Simulation summary

strontium hexafluorogermanate (SrGeF6) (Fm-3m) | DD-RSH-CAM | calculated band gap 14.21 eV
CoNiPtRu3 (P4mm), cell parameters taken from Fe3CoPtNi | WC | calculated band gap 0.00 eV
AlAs3GaIn4N3 (Cm), at 5 GPa | DFT-HSE06 | calculated band gap 0.00 eV
Cd3Mg4SSe6 (Cm) | DFT-HSE06 | calculated band gap 2.56 eV
silver antimony sulfide (AgSbS2) (Pnma) | DFT-PBEsol | calculated band gap 1.24 eV [expt.: AgSbS2 (phase not stated): band gap = 1.73 eV]
BaCaMnO4 (I4mm), cell parameters taken from BaSrMnO4 | vdW-DF | calculated band gap 0.41 eV
Pb5SnS6 (P2/m), at 3 GPa | DFT-PBEsol | calculated band gap 0.00 eV
InGa4Al2N7 (R3m) | DFT-HSE06 | calculated band gap 2.15 eV
AgCNO (P21/m) | HSE06+D3 | calculated band gap 4.48 eV
CaFO (C2/m) | DFT-HSE06 | calculated band gap 5.84 eV
ZrTeSe4 (C2/m), -3% biaxial strain in the (100) plane | HSE06+D3 | calculated band gap 0.86 eV
S6SnV2 (C2/m), FM state | rev-vdW-DF2 | calculated band gap 0.00 eV